Q: What does r2SCAN give for a (010)-oriented surface of bismuth manganese selenide (BiMnSe3) (P21/m, No. 11) (5.5 Å film) (remark: doubtful: it includes the strain energy of another functional's geometry)?
A: The surface energy per unit area is 0.28 J/m².

Q: What does r²SCAN+rVV10 give for the (100) surface of BaScSn (P4/nmm) (5.0 Å film)?
A: The surface energy per unit area is 0.84 J/m².

Task: estimate the r²SCAN+rVV10 result for the (010) surface of Sc6NiGa5 (Cmmm) (6.9 Å film) (remark: doubtful: it includes the strain energy of another functional's geometry).
Answer: surface energy per unit area 1.44 J/m²

Q: What does HSE12s give for the (111) surface of vacancy-ordered double perovskite Cs2HfBr6 (Fm-3m) (6.2 Å film) (remark: doubtful: it includes the strain energy of another functional's geometry)?
A: The surface energy per unit area is 0.05 J/m².

Q: What does optB88-vdW give for a (11-20)-oriented Sr2CN2F2 surface (P-3m1, No. 164) (8.0 Å film) (remark: doubtful: it includes the strain energy of another functional's geometry)?
A: The surface energy per unit area is 0.74 J/m².

Task: estimate the PBEsol+SOC result for the (110) surface of MnAuCuAl (F-43m) (4.3 Å film).
Answer: surface energy per unit area 1.44 J/m²

Q: What does PBEsol give for a (110)-oriented intermetallic Y3Cu surface (P4/mmm, No. 123) (12.2 Å film)?
A: The surface energy per unit area is 1.06 J/m².

Q: What does BEEF-vdW give for a (100)-oriented intermetallic Pt4Pd3 surface (Immm, No. 71) (6.9 Å film) (remark: doubtful: it includes the strain energy of another functional's geometry)?
A: The surface energy per unit area is 1.74 J/m².

Q: What does LDA give for the (11-20) surface of InSnSb (R3m) (4.2 Å film) (remark: doubtful: it includes the strain energy of another functional's geometry)?
A: The surface energy per unit area is 0.49 J/m².

Task: estimate the PET-OMat-S (machine-learned potential) result for a (110)-oriented Zr4CN surface (I41md, No. 109) (10.8 Å film).
Answer: surface energy per unit area 1.96 J/m²

Task: estimate the MACE-MPA-0 (machine-learned potential) result for a (10-10)-oriented V4In2CN surface (P-3m1, No. 164) (12.9 Å film).
Answer: surface energy per unit area 1.88 J/m²

Task: estimate the r2SCAN result for the (11-20) surface of Cd3ZnS3Te (R3m) (4.1 Å film) (remark: doubtful: it includes the strain energy of another functional's geometry).
Answer: surface energy per unit area 0.75 J/m²

Task: estimate the HSE06 result for a (100)-oriented surface of thallium indium bromide (Tl4InBr5) (I4/m, No. 87) (20.7 Å film).
Answer: surface energy per unit area 0.07 J/m²

Task: estimate the WC result for a (100)-oriented intermetallic Zr2AuAg surface (I4/mmm, No. 139) (10.6 Å film) (remark: doubtful: it includes the strain energy of another functional's geometry).
Answer: surface energy per unit area 1.62 J/m²

Task: estimate the r²SCAN+SOC result for a (001)-oriented intermetallic VMo2 surface (I4/mmm, No. 139) (4.6 Å film).
Answer: surface energy per unit area 3.58 J/m²

Task: estimate the SevenNet-0 (machine-learned potential) result for a (010)-oriented Ag2In2GeO6 surface (C2/m, No. 12) (9.5 Å film).
Answer: surface energy per unit area 0.80 J/m²